Simulation summary

P42/nmc-phase ZrO2 whose cation sites are 6.25% Er and whose O sites are 1.56% vacant, the vacancies compensating the dopant, film constrained in plane to the (001) net of the polar phase, biaxially strained by +2%, own lowest-energy orientation, alloy modeled by one Zr30Er2O63 SQS
functional: r2SCAN
remark: the same calculation in r2SCAN+rVV10 missed its lab check; the tetragonal cell is distorted, and is tetragonal only on average
direction-averaged clamped-strain static permittivity: 32.8
static permittivity normal to the film at fixed strain, with its fourfold axis in the film's plane: 32.6
smallest principal component of the clamped static dielectric tensor: 18.4
intermediate principal static dielectric constant at constant strain: 31.6
largest principal static relative permittivity ε^S: 48.4

a-InGaZnO4 obtained at a quenching rate of 3 K ps⁻¹, Ga atom (bonded to 4 O; 2.28 Å from the defect) at interstitial H (charge -1; as a hydroxyl; nearest metals Ga at 2.3 Å, Ga at 2.5 Å, In at 2.7 Å, In at 2.9 Å and Ga at 2.9 Å)
functional: r2SCAN
remark: such values missed their lab check; a learned potential made the glass; it may ionize in a larger cell; metals trap two of the electrons, and in HSE06 such forms are almost never as stable as charge +1; includes a lasting rearrangement of the glass
C_Q(⁷¹Ga): -21.0 MHz
asymmetry η_Q of the quadrupole coupling tensor: 0.74

SiF2* → SiF* + F* on Mo(111)
functional: harmonic transition-state theory on rev-vdW-DF2
remark: this method missed its lab check on barriers
decadic logarithm of the forward rate coefficient in s⁻¹ at 200 °C: 10.5
decadic logarithm of the forward rate coefficient in s⁻¹ at 300 °C: 10.9
decadic logarithm of the forward rate coefficient in s⁻¹ at 400 °C: 11.2
common logarithm of the rate constant of the back reaction in s⁻¹ per site, at 300 °C and unit coverages: 7.3
log10 of the reactive sticking probability at 300 °C: 0.0

Mg-Hf co-doped h-BN-like AlN (12.5% Mg, 12.5% Hf of cation sites), constrained to be planar, unstressed, disorder represented by a single Al36Mg6Hf6N48 quasirandom cell
functional: r²SCAN+rVV10
average Bader charge of Al: 2.52 e
average Bader charge of Hf: 2.35 e
average Bader charge of Mg: 1.71 e
average Bader charge of N: -2.40 e

a shorted capacitor of wurtzite Al0.67Sc0.33N (0001) between Al(111) electrodes, 8 cation planes thick, ordered alloy with zigzag chains of the rarer cation, fcc Al strained to fit the film, abrupt single-domain model, with 1 N removed and 1 O added for each outermost cation at its top interface, polarized toward the top interface
functional: r²SCAN+rVV10
remark: not checked against measurements; an electrode reconstructed; carriers spilled into the film in r2SCAN+rVV10, so barriers and fields reflect a pinned band edge, not the interface; an electrode reconstructed in the reference capacitor
ΔΦ_Bn (top interface, vs. stoichiometric interface): -1.61 eV

rutile SnO2, magnesium atom occupying a tin lattice site (Mg_{Sn}), charge 0, spin 1, about C2v symmetry, nucleus: Sn with 6 O at 1.99 to 2.18 Å, 2.18 Å from the atom with the most spin, mean of 2 alike
functional: HSE06
remark: the isotropic part lacks core polarization
isotropic component of the tin-119 hyperfine tensor: 54.9 MHz
axial component b of the tin-119 hyperfine tensor (A∥ = A_iso + 2b): 3.04 MHz

V_Si near the interface of Si0.5Ge0.5 grown pseudomorphically on Si(001), Δz = 0.7 Å into Si from interface 1, bonded to 1 Ge, 3 Si
functional: TASK
remark: one site in one model; a nearby site is lower; a lower state of another sort isn't counted; the same calculation in HSE06 missed its lab check
defect effective U parameter centered on charge state +1: 0.06 eV

free pair of neutral boron and iridium atoms, head-on impact, CM-frame energies, lowest electronic state obtained
functional: scalar-relativistic MP2
remark: not checked against measurements
minimum internuclear distance at a collision energy of 1000 eV: 0.4201 Å
minimum internuclear distance at a collision energy of 3000 eV: 0.2753 Å

gas-phase ion-pair formation e⁻ + Rh(OMe) → Rh⁺ + OCH3⁻ + e⁻
functional: r²SCAN-D4//ωB97X-D3(BJ)
remark: not checked against measurements; an atom's spin-orbit lowering may be too small
0 K thermochemical limit for the reaction: 8.83 eV

Si-Si bond cleavage in Si(SiH3)3-SiH3 (a cluster model of silicon) by HF2⁻ in aqueous solution, plus 3 explicit H2O, etchant conc. 1 M, proceeding associatively
functional: B3LYP-D4/C-PCM
remark: this method missed its lab check
free-energy increase ΔG at 25 °C between the two states identified by ωB97M-V as setting the barrier: 156.8 kJ mol⁻¹

amorphous mixed oxide of indium, gallium and zinc in the atomic proportions 4:2:3, O atom (bonded to 3 In and 1 Ga at 1.86 to 2.40 Å), pristine, quenched model 2
functional: LAK on r²SCAN geometries
remark: such values missed their lab check; a learned potential made the glass
¹⁷O C_Q: 2.64 MHz

Bi adsorbed on free-standing monolayer 1T-HfSe2
functional: HSE06
remark: such sites, shapes and spins missed their lab check
total spin magnetisation (q = -1): 0.0 μ_B
shortest Bi–Se bond length, charge state -1: 2.75 Å
vertical distance of Bi above the outermost atomic plane, charge -1: 1.27 Å
atomic charge of Bi by Bader partitioning, total charge -1: 0.11 e

Zr-doped SrTiO3 perovskite (5 Zr replacing Ti per 8 f.u.), 1 SQS cell, stress = 0
functional: r²SCAN+rVV10
remark: not checked against measurements
formation energy relative to 0.375 perovskite SrTiO3 + 0.625 perovskite SrZrO3: 73.6 meV per formula unit

monoclinic HfO2, space group P21/c, doped with dysprosium (12.5% of cation sites) and containing 3.12% compensating oxygen vacancies, unstressed, disorder represented by a single Hf28Dy4O62 quasirandom cell
functional: HSE06
remark: not checked against measurements; 4f levels left out
computed band gap E_g (counting any defect levels): 5.3 eV

amorphous mixed oxide of indium, gallium and zinc in the atomic proportions 3:1:2, O atom (bonded to 1 In and 2 Ga; 3.29 Å from the defect) at interstitial H (charge -1; as H on metal; nearest metals In at 1.8 Å, In at 2.1 Å, Zn at 2.6 Å, Ga at 3.1 Å and In at 3.2 Å)
functional: LAK on r²SCAN geometries
remark: such values missed their lab check; a learned potential made the glass; usually not the lowest form at this charge
¹⁷O C_Q: 5.08 MHz

phosphorus-containing Σ = 3 (111)[1-10] symmetrical tilt (coherent twin) boundary in face-centred cubic Ir, on Ir sites, solute coverage 5.21 atoms/nm²
functional: LAK + Landauer transport
remark: the same calculation in r2SCAN missed its lab check on pure metals' clean boundaries; may not be converged
Δγ_GB (specific resistance change from the clean GB): 0.511 fΩ m²
specific resistance (resistance × area): 0.610 fΩ m²
mean electron reflection probability: 53.2 %
conductance per area from the Landauer formula: 0.8711 ×10¹⁵ S/m²

amorphous ternary oxide containing indium and zinc in a mole ratio of 1 to 3, Zn atom (bonded to 4 O at 1.92 to 2.05 Å) (the lower in coupling of 2 such), pristine, quenched model 2
functional: r²SCAN with semicore states
remark: such values missed their lab check; a learned potential made the glass
⁶⁷Zn quadrupolar coupling constant C_Q: -16.3 MHz

loss of one H atom from adsorbed CHCHCHCHCH to the surface, forming CHCHCHCCH* and H*, on Si-terminated TaSi2(10-12)
functional: rev-vdW-DF2
remark: not checked against measurements
energy of reaction with all species adsorbed separately: -0.04 eV

gaseous CF3CF2CH3, name: 1,1,1,2,2-pentafluoropropane
functional: ωB97M-V//ωB97X-D3(BJ)
remark: not checked against measurements; the ion is at best metastable
AEA (highly stretched anion): -0.92 eV
VDE of the anion (substantial bond elongation): 2.42 eV

W (Im-3m), Ge on W's site
functional: r2SCAN
point-defect relaxation volume from a 216-site supercell calculation: -1.6 Å³
minimum interatomic distance between the defect atom and W: 2.77 Å
Bader charge of the Ge defect atom: -0.42 e

6-cation-layer free-standing (10-10) slab of hexagonal wurtzite ZnO (P63mc), 2×1 supercell, 2 HF adsorbed on each surface per 34 Å² cell
functional: r²SCAN+rVV10
remark: not checked against measurements; sensitive to the arrangement of H
absolute difference in E_vac between the top and bottom surfaces: 0.01 eV
ionisation potential shift relative to the clean slab (measured from the bulk valence band maximum, averaged over the two faces): 1.81 eV

Ge(100)-2×1 with the dangling bond of every dimer atom saturated by one H, etch step (*Ge)2(*GeH)GeH + H2O(g) → (*Ge)2(*GeH)Ge(OH) + H2(g) (H2O replacing H), supercell cross-section 1.28 nm²
functional: HSE06-D3(BJ)//r²SCAN+rVV10
remark: its k-points omit Γ, so the gap may be too wide
computed E_g of the thin slab before reaction, surface states included: 1.74 eV
vacuum-aligned HOMO level of the starting slab: -5.12 eV
pre-reaction lowest unoccupied energy level of the slab with respect to vacuum: -3.38 eV
computed thin-slab energy gap at the reaction saddle point, taking surface states into account: 1.73 eV
computed E_LUMO − E_HOMO of the reacted thin slab (surface states counted, any gas product removed): 1.75 eV
vacuum-referenced energy of the slab's highest occupied state after reaction and desorption of any volatile product: -5.14 eV

monoclinic TaNi3, r²SCAN geometry, a < b < c setting
functional: r²SCAN + SOC + Boltzmann transport with a constant mean free path
remark: the same calculation in r2SCAN missed its lab check; the mean Hall coefficient's sign depends on the scattering that is assumed; so anisotropic that a polycrystal's value can lie far from the mean
direction-averaged ordinary low-field Hall coefficient R_H at 295 K (negative for electrons): -0.386 ×10⁻¹⁰ m³/C

amorphous In-Ga oxide (In:Ga = 3:1), O atom (of a hydroxyl; neighbours In at 2.08 Å (which has 6 O), In at 2.17 Å (6 O), In at 2.18 Å (6 O); H at 1.058 Å; 1.06 Å from the defect) at interstitial H (charge -1; as a hydroxyl; nearest metals Ga at 2.5 Å, Ga at 2.5 Å, In at 2.5 Å, In at 2.6 Å and In at 2.7 Å)
functional: r²SCAN ΔSCF
remark: a learned potential made the glass; metals trap two of the electrons, and in HSE06 such forms are almost never as stable as charge +1; without the cell's charged background, about 0.2 eV higher per unit of positive charge
oxygen 1s core-level binding energy minus its mean value in the film without defects: 0.76 eV